* 4H-SiC in P6_3mc, hexagonal, complex formed by a carbon-site vacancy and an aluminum-on-silicon substitution (V_C–Al_Si), on the hexagonal site of C and the quasi-cubic site of Si, net spin 1 μB at charge 0 and 0 μB at charge -1: DFT (r2SCAN) (remark: the spin is unsure) mass-weighted atomic displacement between the relaxed 0 and -1 charge states 1.65 amu^½ Å, maximum ionic displacement between the 0 and -1 charge states 0.15 angstrom
* bixbyite In2O3 in Ia-3, cubic, complex formed by the oxygen self-interstitial and the hydrogen interstitial (O_i–H_i), net spin 1 μB at charge 0 and 0 μB at charge -1: HISS (remark: one charge is never the lowest (negative U)) mass-weighted atomic displacement between the relaxed 0 and -1 charge states 4.41 amu^½ Å, maximum ionic displacement between the 0 and -1 charge states 0.24 angstrom